Relaxed structures from a DFT study of interstitial C near the interface of SiO2 on 4H-SiC(1-100)

They can include metastable forms and reference structures, such as a clean host or a free molecule. Learned potentials proposed many of the starting structures, and made any amorphous part.

A periodic cell (C81H4O69Si112, charge -2), relaxed in r2SCAN:
266
Lattice="12.3112 0 0 0 10.0772 0 -0.1149 0.7693 25.09" pbc="T T T"
Si 4.562 5.267 0.143
C 4.638 7.181 0.138
C 1.517 7.171 0.242
H 3.064 10.025 0.179
Si 7.739 5.098 0.271
Si 1.481 5.278 0.335
C 7.762 7.049 0.274
C 10.739 7.016 0.348
Si 10.737 5.126 0.365
Si 6.128 2.707 1.115
Si 3.045 2.781 1.135
C 6.081 4.582 1.079
Si 6.188 7.75 1.073
Si 3.091 7.752 1.118
Si 0 2.648 1.178
C -0.004 4.534 1.201
C 3.05 4.671 1.185
Si 9.224 7.74 1.215
Si 12.286 7.746 1.16
C 3.068 9.623 1.202
C 6.184 9.64 1.173
C 9.222 9.64 1.202
C 12.26 9.624 1.203
Si 9.215 2.695 1.259
C 9.227 4.523 1.257
Si 1.522 0.188 2.044
Si 4.618 0.206 2.021
C 1.547 2.081 2.048
C 4.574 2.102 2.01
Si 7.683 0.182 2.089
Si 10.75 0.178 2.106
C 7.649 2.076 2.071
C 10.779 2.065 2.106
Si 3.065 5.242 2.945
Si 6.116 5.217 2.874
C -0.014 7.1 2.939
C 3.076 7.135 2.919
C 6.159 7.116 2.882
Si 9.217 5.201 2.969
Si 12.293 5.198 2.964
C 9.23 7.103 2.982
Si 1.533 2.708 3.824
Si 4.587 2.712 3.794
Si 7.669 2.709 3.823
Si 10.763 2.704 3.849
C 4.596 4.598 3.821
C 7.653 4.595 3.824
Si 1.53 7.743 3.813
Si 7.68 7.734 3.818
Si 10.766 7.731 3.844
Si 4.622 7.752 3.788
C 1.52 9.631 3.828
C 4.611 9.642 3.811
C 1.529 4.597 3.854
C 10.76 4.589 3.866
C 7.687 9.623 3.855
C 10.759 9.619 3.869
Si -0.01 0.186 4.726
Si 3.066 0.186 4.697
Si 6.141 0.189 4.705
Si 9.22 0.184 4.733
C -0.007 2.081 4.73
C 3.062 2.08 4.71
C 6.128 2.082 4.698
C 9.216 2.08 4.727
Si 1.521 5.225 5.62
Si 4.603 5.227 5.586
Si 7.667 5.227 5.592
Si 10.761 5.225 5.619
C 1.526 7.121 5.61
C 4.61 7.125 5.583
C 7.682 7.119 5.605
C 10.765 7.117 5.626
Si -0.016 2.711 6.492
Si 3.058 2.709 6.472
Si 6.137 2.709 6.458
Si 9.222 2.71 6.492
C -0.022 4.598 6.52
C 3.068 4.599 6.508
C 6.131 4.594 6.478
C 9.218 4.599 6.498
Si -0.015 7.745 6.505
Si 3.072 7.744 6.481
Si 6.146 7.748 6.474
Si 9.222 7.745 6.493
C -0.014 9.632 6.506
C 3.061 9.633 6.484
C 6.145 9.635 6.486
C 9.226 9.634 6.511
C 4.602 2.081 7.336
C 1.515 2.082 7.369
C 7.676 2.084 7.362
C 10.763 2.091 7.404
Si 1.523 10.267 7.374
Si 4.604 10.263 7.353
Si 7.683 10.268 7.37
Si 10.764 10.269 7.393
Si 6.133 5.227 8.237
Si -0.034 5.229 8.29
Si 3.069 5.228 8.283
Si 9.219 5.233 8.267
C -0.022 7.123 8.298
C 3.073 7.122 8.276
C 6.156 7.121 8.251
C 9.223 7.125 8.276
Si 1.502 2.704 9.128
Si 4.607 2.711 9.083
Si 7.673 2.714 9.123
C 7.666 4.6 9.109
Si 4.633 7.738 9.14
C 4.611 9.621 9.125
C 7.692 9.639 9.149
Si 10.763 2.72 9.187
C 1.505 4.593 9.158
C 4.621 4.599 9.178
C 10.738 4.611 9.222
Si 1.529 7.749 9.155
Si 7.688 7.753 9.15
Si 10.744 7.754 9.182
C 1.517 9.635 9.159
C 10.768 9.643 9.177
C 3.067 2.054 9.921
C 6.121 2.076 9.97
C 9.207 2.088 10.029
Si 3.076 10.234 10.007
Si 6.141 10.27 9.995
Si 9.228 10.281 10.044
C -0.002 2.103 10.111
Si -0.011 10.277 10.076
Si 1.5 5.242 10.915
Si 7.657 5.241 10.852
C 1.532 7.133 10.938
C 4.676 7.119 10.932
C 7.692 7.14 10.939
Si 4.66 5.224 10.982
Si 10.728 5.264 11.022
C 10.725 7.156 10.995
Si 3.051 2.709 11.613
Si 6.077 2.684 11.719
Si 9.218 2.695 11.798
C 3.047 4.596 11.751
C 9.13 4.572 11.791
Si 3.123 7.705 11.774
Si -0.018 7.769 11.81
Si 6.184 7.807 11.828
C 3.087 9.576 11.794
C 6.148 9.681 11.768
C 9.23 9.701 11.835
Si -0.004 2.762 11.92
C 6.217 4.557 11.87
C -0.028 4.655 11.921
Si 9.189 7.824 11.868
C -0.009 9.632 11.872
C 1.621 2.06 12.643
C 4.525 2.097 12.605
C 7.613 2.123 12.64
C 10.747 2.095 12.714
Si 1.575 10.234 12.668
Si 4.601 10.283 12.656
Si 7.66 10.333 12.674
Si 10.773 10.299 12.774
O 8.7 4.946 13.167
O 3.299 6.935 13.232
O 12.249 7.106 13.314
Si 7.154 4.454 13.537
Si 3.003 5.345 13.451
O 6.395 7.492 13.457
O 8.991 7.564 13.5
Si 0.099 5.504 13.598
H 10.683 2.478 13.742
O 7.314 2.839 13.897
O 2.124 2.525 13.951
Si 3.766 2.782 14.134
H 4.634 9.825 14.062
O 1.577 5.261 14.197
O 1.713 9.732 14.199
O 7.624 9.717 14.188
O 4.008 4.41 14.334
Si 7.671 8.085 14.325
O 10.837 9.828 14.342
O 11.395 5.038 14.755
O 6.631 5.123 14.88
O 4.182 2.101 15.514
Si 1.762 9.023 15.641
O 2.809 7.781 15.708
O 7.665 7.788 15.91
O 0.246 8.524 15.946
Si 11.2 9.418 15.869
Si 11.308 4.687 16.332
Si 6.088 5.189 16.402
O 10.978 3.107 16.469
O 5.053 6.441 16.473
O 9.968 8.677 16.561
O 2.27 10.147 16.702
O 11.529 0.633 16.757
Si 3.959 7.556 16.844
Si 4.163 2.87 16.942
O 10.083 5.515 16.947
O 5.452 3.816 16.977
O 2.92 3.891 17.118
O 0.411 4.948 17.119
O 4.589 9.055 17.136
Si 8.524 8.35 17.21
O 7.389 5.305 17.296
Si 11.669 2.038 17.472
O 0.904 2.449 17.71
Si 3.535 10.183 17.729
Si 1.487 3.956 17.85
O 7.785 9.648 17.871
O 4.13 1.601 17.956
Si 8.816 5.553 17.966
O 3.148 7.135 18.184
O 8.72 7.157 18.311
O 11 2.088 18.923
O 9.028 4.321 18.999
O 3.037 9.629 19.164
O 1.726 4.362 19.39
Si 7.955 10.228 19.419
Si 3.204 8.047 19.537
O 7.849 1.812 19.601
O 9.509 9.779 19.638
O 4.682 7.84 20.102
Si 8.496 3.27 20.17
O 6.871 9.407 20.335
O 1.936 7.626 20.411
Si 11.182 2.158 20.537
O 11.556 8.163 20.45
Si 10.538 9.395 20.826
Si 1.112 4.346 20.894
O 6.938 6.744 20.869
Si 6.061 8.077 20.933
O 9.788 2.789 21.044
O 0.099 3.094 21.002
O 11.441 0.654 21.077
O 7.595 4.232 21.084
O 0.3 5.743 21.089
Si 0.504 7.354 21.109
O 2.335 4.12 21.959
Si 7.637 5.646 21.998
O 9.54 9.1 22.042
O 9.077 6.577 22.103
O 5.498 8.344 22.427
O 0.621 7.893 22.609
O 6.384 5.713 23.134
Si 9.237 7.872 23.056
O 2.966 8.938 23.102
Si 2.654 4.485 23.512
Si 4.525 8.887 23.574
Si 1.442 8.783 23.657
O 0.809 10.302 23.701
O 5.009 10.453 23.726
C 7.596 5.124 23.754
O 3.949 5.44 23.76
O 10.531 0.839 23.909
O 7.677 0.923 23.887
O 1.353 5.369 23.937
O 10.567 8.053 24.01
O 7.921 8.261 23.972
H 10.647 5.431 24.057
Si 12.012 1.029 24.581
Si 6.188 1.097 24.564
Si 9.108 1.192 24.625
O 2.827 3.237 24.58
O -0.068 2.647 24.787
O 5.909 2.689 24.756
O 9.182 2.799 24.865

A periodic cell (C81H4O69Si112, charge -2), relaxed in r2SCAN:
266
Lattice="12.3112 0 0 0 10.0772 0 -0.1149 0.7693 25.09" pbc="T T T"
Si 7.631 5.179 0.204
Si 4.531 5.304 0.207
C 7.777 7.079 0.203
C 1.504 7.183 0.24
C 4.616 7.197 0.177
H 3.054 10.038 0.161
Si 1.492 5.286 0.317
Si 10.761 5.147 0.36
C 10.757 7.039 0.376
Si 3.053 2.796 1.128
Si 6.113 2.778 1.079
C 9.167 4.543 1.126
C 6.08 4.657 1.083
Si 3.072 7.779 1.134
Si 6.178 7.786 1.062
C 6.193 9.662 1.13
Si 0.002 2.658 1.166
Si 9.188 2.695 1.208
C 0.001 4.542 1.18
C 3.042 4.683 1.197
Si 9.226 7.768 1.196
Si 12.296 7.766 1.186
C 3.064 9.647 1.189
C 12.26 9.645 1.198
C 9.221 9.661 1.179
Si 1.525 0.21 2.045
Si 4.625 0.234 1.994
C 1.546 2.1 2.038
C 4.574 2.124 2.003
Si 7.675 0.211 2.066
Si 10.742 0.197 2.098
C 7.64 2.1 2.053
C 10.756 2.091 2.07
Si 9.186 5.222 2.91
Si 6.117 5.255 2.877
C 6.155 7.148 2.868
C 9.213 7.12 2.945
C 12.293 7.112 2.944
C 3.061 7.155 2.92
Si 12.293 5.211 2.953
Si 3.057 5.265 2.954
Si 1.526 2.721 3.826
Si 4.582 2.727 3.798
Si 7.655 2.72 3.821
Si 10.75 2.716 3.837
C 1.522 4.611 3.849
C 4.597 4.621 3.813
C 7.652 4.609 3.8
C 10.735 4.603 3.82
Si 10.753 7.742 3.835
Si 1.522 7.759 3.825
Si 4.61 7.777 3.784
Si 7.67 7.756 3.81
C 1.514 9.648 3.823
C 7.681 9.643 3.837
C 4.607 9.662 3.793
C 10.749 9.631 3.856
Si -0.02 0.198 4.723
Si 3.064 0.204 4.694
Si 6.133 0.204 4.699
Si 9.212 0.198 4.728
C -0.023 2.092 4.713
C 3.051 2.097 4.707
C 6.12 2.093 4.689
C 9.208 2.093 4.715
Si 1.511 5.229 5.624
Si 4.59 5.235 5.588
Si 7.662 5.228 5.585
Si 10.739 5.229 5.604
C 1.51 7.129 5.609
C 4.594 7.137 5.574
C 7.668 7.126 5.588
C 10.745 7.123 5.609
Si 3.042 2.722 6.474
Si 6.126 2.719 6.452
Si 9.209 2.719 6.487
Si 12.279 2.719 6.485
C 3.058 4.608 6.505
C 6.124 4.604 6.47
C 9.207 4.605 6.49
C 12.271 4.606 6.506
Si 3.056 7.753 6.482
Si 6.132 7.755 6.469
Si 9.204 7.752 6.488
Si 12.279 7.752 6.501
C -0.028 9.64 6.501
C 3.05 9.643 6.48
C 6.134 9.643 6.479
C 9.214 9.642 6.504
C 4.589 2.089 7.335
C 1.494 2.088 7.37
C 7.663 2.087 7.36
C 10.75 2.098 7.407
Si 1.507 10.272 7.378
Si 4.591 10.272 7.352
Si 7.671 10.271 7.372
Si 10.752 10.278 7.396
Si 6.116 5.233 8.233
C 6.137 7.125 8.245
Si 3.053 5.23 8.281
Si 9.208 5.236 8.262
Si 12.256 5.235 8.284
C 3.053 7.126 8.273
C 9.205 7.128 8.27
C 12.265 7.127 8.29
Si 1.482 2.705 9.134
Si 4.586 2.713 9.088
Si 7.659 2.713 9.125
C 7.651 4.601 9.106
Si 4.613 7.738 9.14
Si 7.669 7.754 9.148
C 4.594 9.622 9.126
Si 10.746 2.721 9.195
C 1.485 4.596 9.16
C 4.606 4.599 9.18
C 10.725 4.611 9.225
Si 1.507 7.751 9.152
Si 10.724 7.755 9.182
C 1.497 9.635 9.165
C 7.677 9.637 9.152
C 10.752 9.645 9.182
C 3.044 2.049 9.921
C 6.104 2.074 9.967
C 9.188 2.084 10.032
Si 3.054 10.232 10.012
Si 6.126 10.269 9.998
C -0.023 2.105 10.123
Si -0.027 10.28 10.087
Si 9.209 10.28 10.052
Si 7.64 5.237 10.849
Si 1.473 5.236 10.921
C 1.506 7.129 10.937
C 4.653 7.114 10.933
C 7.671 7.136 10.942
Si 4.64 5.216 10.983
Si 10.712 5.257 11.024
C 10.703 7.152 10.999
Si 3.028 2.704 11.612
Si 6.056 2.681 11.713
Si 9.2 2.689 11.8
C 3.024 4.59 11.757
C 9.114 4.567 11.79
Si 3.1 7.698 11.775
Si -0.04 7.765 11.813
Si 6.162 7.801 11.833
C 3.066 9.569 11.803
C 6.128 9.675 11.772
C 9.213 9.694 11.848
Si -0.026 2.757 11.933
C 6.201 4.554 11.871
C -0.053 4.652 11.944
Si 9.168 7.818 11.876
C -0.03 9.628 11.892
C 4.506 2.089 12.6
C 7.593 2.116 12.64
C 1.603 2.05 12.657
C 10.723 2.087 12.731
Si 1.559 10.225 12.687
Si 4.582 10.275 12.657
Si 7.639 10.329 12.676
Si 10.751 10.291 12.794
O 8.691 4.938 13.17
O 3.267 6.927 13.238
O 12.233 7.109 13.323
Si 7.144 4.445 13.525
Si 2.977 5.334 13.455
O 6.373 7.492 13.47
O 8.967 7.561 13.516
Si 0.076 5.509 13.618
H 10.65 2.475 13.756
O 7.294 2.833 13.9
O 2.111 2.518 13.965
Si 3.755 2.773 14.126
H 4.617 9.819 14.065
O 1.554 5.25 14.216
O 1.706 9.721 14.228
O 7.601 9.719 14.199
O 3.99 4.402 14.339
Si 7.647 8.088 14.338
O 10.81 9.826 14.377
O 11.376 5.099 14.814
O 6.64 5.119 14.875
O 4.191 2.073 15.495
O 2.786 7.737 15.736
Si 1.749 8.992 15.661
O 7.646 7.805 15.937
Si 11.179 9.4 15.896
O 0.227 8.506 15.968
O 11.028 3.083 16.446
Si 11.33 4.674 16.37
Si 6.101 5.154 16.39
O 5.068 6.404 16.468
O 9.95 8.663 16.617
O 11.516 0.601 16.812
Si 3.975 7.521 16.829
O 2.266 10.085 16.758
Si 4.188 2.834 16.921
O 5.481 3.775 16.969
O 2.954 3.866 17.093
O 0.441 4.925 17.147
O 10.113 5.428 17.1
O 4.613 9.021 17.094
O 7.409 5.262 17.287
Si 8.499 8.331 17.251
Si 11.708 2.026 17.467
O 0.949 2.417 17.7
Si 3.575 10.141 17.727
Si 1.532 3.926 17.84
O 4.154 1.567 17.939
Si 8.791 5.508 18.033
O 7.767 9.61 17.985
O 3.225 7.099 18.207
O 8.678 7.122 18.354
O 11.053 2.151 18.93
O 8.889 4.325 19.155
O 3.179 9.58 19.197
O 1.811 4.329 19.375
Si 8.023 10.169 19.527
Si 3.342 7.998 19.557
O 9.605 9.774 19.615
O 7.899 1.753 19.802
O 4.848 7.758 20.079
Si 8.569 3.218 20.342
O 11.721 8.149 20.319
Si 11.308 2.149 20.534
O 2.109 7.581 20.487
O 7.026 9.271 20.499
Si 10.697 9.359 20.735
Si 1.224 4.341 20.886
O 0.222 3.074 21.018
O 11.574 10.701 21.017
O 9.927 2.757 21.104
O 0.388 5.732 21.053
Si 0.623 7.337 21.077
Si 6.12 7.994 21.055
O 6.968 6.614 21.171
O 7.827 4.156 21.457
O 2.458 4.173 21.939
O 9.71 8.968 21.937
Si 7.82 5.63 22.166
O 9.261 6.429 22.311
O 5.452 8.138 22.508
O 0.606 7.912 22.569
Si 9.387 7.881 23.064
O 2.946 8.9 23.097
O 5.543 3.34 23.345
Si 2.776 4.537 23.495
Si 4.487 8.816 23.6
O 5.062 10.331 23.636
O 7.353 5.514 23.715
Si 1.421 8.779 23.653
O 0.811 10.306 23.689
O 7.741 0.797 23.811
O 4.034 5.558 23.762
O 10.546 0.859 23.883
O 1.446 5.41 23.905
O 8.005 8.22 23.879
H 10.712 5.511 24.034
O 10.659 8.123 24.044
Si 6.219 1.035 24.464
C 5.892 2.836 24.451
Si 12.023 1.04 24.574
Si 9.113 1.184 24.59
O 2.867 3.291 24.567
O -0.064 2.66 24.771
O 9.122 2.808 24.798

A periodic cell (C81H4O69Si112, charge -2), relaxed in r2SCAN:
266
Lattice="12.3112 0 0 0 10.0772 0 -0.1149 0.7693 25.09" pbc="T T T"
Si 7.582 5.148 0.185
Si 4.505 5.28 0.178
C 7.762 7.053 0.236
C 1.495 7.163 0.243
C 4.62 7.182 0.166
H 3.043 10.021 0.181
Si 1.44 5.269 0.333
Si 10.71 5.129 0.377
C 10.739 7.021 0.372
Si 3.021 2.779 1.134
C 6.032 4.556 1.081
Si 6.171 7.74 1.085
Si 3.066 7.751 1.136
Si 12.279 2.644 1.183
Si 6.081 2.677 1.169
C 9.137 4.531 1.177
C 12.266 4.527 1.199
C 3.006 4.665 1.197
Si 9.214 7.745 1.21
Si 12.28 7.743 1.188
C 3.041 9.619 1.204
C 6.169 9.611 1.193
C 9.195 9.642 1.199
C 12.234 9.623 1.206
Si 9.168 2.694 1.254
Si 4.592 0.186 2.036
C 1.517 2.078 2.042
C 4.53 2.083 2.03
Si 1.498 0.185 2.051
Si 7.663 0.176 2.109
Si 10.722 0.176 2.114
C 7.622 2.071 2.095
C 10.731 2.069 2.095
Si 6.1 5.191 2.883
Si 9.179 5.198 2.942
C 3.063 7.126 2.923
C 6.156 7.09 2.877
C 12.291 7.088 2.949
Si 3.039 5.238 2.959
Si 12.267 5.186 2.969
C 9.216 7.097 2.96
Si 1.503 2.7 3.83
Si 4.559 2.702 3.816
Si 7.641 2.7 3.848
C 4.574 4.588 3.823
C 7.638 4.583 3.823
C 10.724 4.581 3.85
Si 1.522 7.737 3.825
Si 4.613 7.738 3.79
Si 7.673 7.722 3.822
Si 10.753 7.722 3.845
C 1.502 9.625 3.829
C 4.595 9.626 3.816
Si 10.733 2.699 3.856
C 1.504 4.586 3.856
C 7.67 9.611 3.862
C 10.738 9.61 3.867
Si 3.049 0.175 4.707
Si 6.123 0.18 4.717
Si 9.204 0.174 4.745
Si 12.281 0.178 4.731
C 3.03 2.069 4.719
C 6.099 2.071 4.711
C 9.189 2.07 4.739
C 12.273 2.073 4.729
Si 1.511 5.218 5.626
Si 4.592 5.217 5.59
Si 7.667 5.218 5.595
Si 10.742 5.215 5.614
C 1.527 7.112 5.61
C 4.614 7.114 5.581
C 7.685 7.108 5.599
C 10.764 7.106 5.619
Si 3.038 2.7 6.485
Si 6.117 2.699 6.472
Si 9.203 2.702 6.507
Si 12.271 2.702 6.498
C 3.057 4.588 6.507
C 6.126 4.584 6.479
C 9.208 4.588 6.502
C 12.277 4.589 6.519
Si -0.013 7.737 6.506
Si 3.073 7.737 6.484
Si 6.151 7.739 6.477
Si 9.222 7.738 6.495
C -0.022 9.624 6.506
C 3.055 9.623 6.487
C 6.138 9.625 6.489
C 9.22 9.625 6.514
C 4.581 2.072 7.346
C 1.491 2.072 7.376
C 7.655 2.073 7.372
C 10.744 2.083 7.413
Si 1.516 10.253 7.378
Si 4.595 10.255 7.358
Si 7.677 10.256 7.377
Si 10.756 10.262 7.397
Si 6.139 5.221 8.24
C 6.165 7.111 8.249
Si -0.032 5.222 8.291
Si 3.07 5.218 8.284
Si 9.222 5.223 8.271
C -0.015 7.113 8.294
C 3.084 7.111 8.274
C 9.233 7.115 8.275
Si 1.492 2.696 9.136
Si 4.596 2.703 9.091
Si 7.666 2.706 9.133
C 7.67 4.592 9.115
Si 1.535 7.742 9.148
Si 4.645 7.73 9.141
Si 7.695 7.748 9.149
C 4.612 9.613 9.13
Si 10.753 2.713 9.194
C 1.509 4.584 9.16
C 4.625 4.591 9.179
C 10.743 4.602 9.227
Si 10.753 7.747 9.181
C 1.518 9.626 9.161
C 7.693 9.631 9.153
C 10.77 9.635 9.18
C 3.055 2.045 9.929
C 6.111 2.068 9.977
C 9.197 2.08 10.037
Si 3.074 10.228 10.01
Si 6.144 10.261 10.001
Si 9.227 10.275 10.046
C -0.013 2.095 10.118
Si -0.007 10.268 10.079
Si 1.512 5.234 10.913
Si 7.669 5.235 10.855
C 1.548 7.125 10.935
C 4.69 7.112 10.932
C 7.706 7.133 10.942
Si 4.671 5.219 10.982
Si 10.74 5.258 11.022
C 10.739 7.15 10.995
Si 3.049 2.702 11.618
Si 6.079 2.677 11.722
Si 9.219 2.688 11.803
C 3.059 4.589 11.755
C 9.142 4.565 11.795
Si 3.138 7.7 11.774
Si -0.004 7.765 11.804
Si 6.197 7.803 11.828
C 3.1 9.569 11.798
C 6.159 9.675 11.775
C 9.242 9.693 11.837
Si -0.002 2.753 11.924
C -0.014 4.646 11.918
C 6.226 4.551 11.874
Si 9.204 7.817 11.868
C 0.003 9.626 11.876
C 4.527 2.089 12.607
C 7.615 2.117 12.646
C 1.624 2.051 12.654
C 10.749 2.086 12.72
Si 1.586 10.227 12.667
Si 4.612 10.274 12.659
Si 7.67 10.329 12.671
Si 10.783 10.29 12.769
O 8.714 4.94 13.173
O 3.314 6.933 13.237
O -0.041 7.102 13.311
Si 3.021 5.341 13.45
Si 7.166 4.449 13.534
O 6.413 7.489 13.464
O 9.011 7.558 13.506
Si 0.123 5.499 13.581
H 10.682 2.468 13.748
O 7.316 2.836 13.905
O 2.131 2.519 13.964
Si 3.775 2.778 14.13
H 4.649 9.826 14.069
O 1.595 5.258 14.198
O 1.728 9.721 14.203
O 7.645 9.717 14.193
O 4.024 4.406 14.339
Si 7.691 8.087 14.323
O 10.847 9.815 14.341
O 11.417 5.026 14.736
O 6.66 5.127 14.883
O 4.205 2.101 15.512
Si 1.777 9.019 15.643
O 2.823 7.774 15.731
O 7.693 7.801 15.918
Si 11.222 9.428 15.864
O 0.261 8.523 15.962
Si 11.34 4.709 16.312
Si 6.116 5.191 16.397
O 10.989 3.139 16.493
O 5.088 6.449 16.48
O 9.989 8.724 16.598
O 11.574 0.661 16.723
O 2.285 10.145 16.706
Si 3.992 7.562 16.845
Si 4.191 2.879 16.93
O 10.12 5.567 16.904
O 5.486 3.818 16.982
O 2.958 3.915 17.098
O 0.441 4.974 17.105
O 4.614 9.066 17.133
Si 8.542 8.369 17.215
O 7.417 5.307 17.302
Si 11.712 2.055 17.452
O 0.943 2.476 17.688
Si 3.557 10.195 17.718
Si 1.525 3.983 17.824
Si 8.86 5.572 17.921
O 7.788 9.653 17.905
O 4.146 1.615 17.953
O 3.213 7.137 18.207
O 8.743 7.166 18.314
O 11.062 2.07 18.916
O 9.116 4.329 18.942
O 3.072 9.642 19.163
O 1.774 4.388 19.364
Si 7.999 10.266 19.428
Si 3.257 8.068 19.541
O 7.912 1.855 19.6
O 9.553 9.814 19.628
Si 8.612 3.297 20.128
O 4.747 7.893 20.11
O 2.007 7.632 20.435
O 11.621 8.177 20.388
O 6.919 9.482 20.396
Si 11.266 2.158 20.521
Si 10.609 9.404 20.781
Si 1.165 4.37 20.867
O 7.008 6.851 20.933
O 9.876 2.807 21.026
O 0.178 3.095 20.983
O 0.328 5.755 21.048
Si 6.082 8.174 20.98
O 11.504 0.655 21.074
O 7.792 4.33 21.066
Si 0.552 7.363 21.085
O 2.377 4.178 21.943
Si 7.791 5.76 21.89
O 9.606 9.056 21.983
O 9.233 6.506 22.232
O 5.5 8.318 22.478
O 0.615 7.899 22.588
Si 9.339 7.908 23.07
O 2.947 8.936 23.113
O 6.071 4.556 23.342
Si 2.652 4.54 23.505
C 7.001 5.392 23.495
Si 4.495 8.878 23.609
O 3.864 5.605 23.75
Si 1.418 8.78 23.665
O 0.775 10.295 23.699
O 4.991 10.439 23.738
O 7.655 0.867 23.882
O 10.496 0.863 23.907
O 1.302 5.346 23.937
O 7.969 8.213 23.914
O 10.629 8.108 24.038
H 10.61 5.483 24.05
Si 11.984 1.025 24.587
Si 6.179 1.051 24.593
Si 9.071 1.194 24.63
O 2.867 3.287 24.561
O -0.098 2.645 24.787
O 5.935 2.622 24.84
O 9.075 2.814 24.84
